1. orthorhombic CsNC (Amm2), fixed CsNO cell: MACE-MPA-0 (machine-learned potential) (remark: doubtful: it relaxed to a cell whose proportions differ from the given one's by over 8%; without LO-TO splitting) highest-frequency Γ mode without LO–TO splitting 2130 cm-1